As measured, PbCu6O8 (Fm-3m) has a density of 6.1 g/cm³ (murdochite, calculated from unit cell, X-ray). At the DFT-r2SCAN level, PbCu6O8 (Fm-3m, #225) shows a mass per unit volume of 6.03 g/cm³, a ΔE vs. competing phases of 13 meV atom⁻¹ and a cohesive energy E_c of 4.04 eV atom⁻¹.

As measured, BaB2O4 (β, R3c) has a density of 3.84 g/cm³ (single crystal). According to DFT-r2SCAN, BaB2O4 (P2_1/c, #14) has a mass per unit volume of 4.72 g/cm³, a ΔE vs. competing phases of 5 meV atom⁻¹ and a cohesive energy E_c of 6.57 eV atom⁻¹.

At the DFT-r2SCAN level, Sr2CrRuO6 (I4/m) shows a mass per unit volume of 6.02 g/cm³, a ΔE vs. competing phases of -48 meV atom⁻¹ and a cohesive energy E_c of 5.47 eV atom⁻¹.

At the r2SCAN+U level, SrMnTeO6 (P312) shows a mass per unit volume of 5.01 g/cm³ and a ΔE vs. competing phases of -72 meV atom⁻¹.

Experimentally, TiF3 (R-3c) has a density of 3 g/cm³ (powder) and a cohesive energy of 5.36 eV per atom (heats of formation). According to DFT-r2SCAN, rhombohedral TiF3 (R-3c, #167) has a mass per unit volume of 3.05 g/cm³, a ΔE vs. competing phases of -181 meV atom⁻¹ and a cohesive energy E_c of 5.48 eV atom⁻¹.

According to DFT-PBE, LaScSe3 (Pnma, #62) has a mass per unit volume of 5.36 g/cm³, a ΔE vs. competing phases of -11 meV atom⁻¹ and a cohesive energy E_c of 5.13 eV atom⁻¹.

Measurements on AgI (iodargyrite, P63mc) find a density of 5.69 g/cm³ (measured specific gravity). Measurements on AgI (phase not stated) find a cohesive energy of 453.23 kJ/mol, or 2.3487 eV per atom (enthalpy of atomisation at 298.15 K). At the r2SCAN+rVV10 level, AgI (P6_3mc, #186) shows a mass per unit volume of 6.13 g/cm³, a ΔE vs. competing phases of -96 meV atom⁻¹ and a cohesive energy E_c of 2.58 eV atom⁻¹.

According to r2SCAN+rVV10, CsHg2Br5 (Pmmn, #59) has a mass per unit volume of 5.65 g/cm³, a ΔE vs. competing phases of 23 meV atom⁻¹ and a cohesive energy E_c of 2.14 eV atom⁻¹.

At the r2SCAN+U level, palmierite-type Sr3V2O8 shows a mass per unit volume of 4.47 g/cm³.

According to DFT-r2SCAN, TiMnCuBe3 (R3m, #160) has a mass per unit volume of 4.91 g/cm³, a ΔE vs. competing phases of 183 meV atom⁻¹, a cohesive energy E_c of 3.93 eV atom⁻¹ and an electronic density of states at the Fermi level N(E_F) of 0.73 per eV per atom.

Experiment gives ZnTe (ZnS type, F-43m) a cohesive energy of 109 kcal/mol (atomization enthalpy at 298 K, thermochemical cycle). Experiment gives ZnTe (zincblende, F-43m) a density of 5.636 g/cm³. According to DFT-PBE, ZnTe (Pa-3) has a mass per unit volume of 5.89 g/cm³, a ΔE vs. competing phases of 115 meV atom⁻¹ and a cohesive energy E_c of 2.12 eV atom⁻¹.

According to r2SCAN+U, NiF3 (C2/c, #15) has a mass per unit volume of 4.50 g/cm³, a ΔE vs. competing phases of 18 meV atom⁻¹ and an electronic density of states at the Fermi level N(E_F) of 0.03 per eV per atom.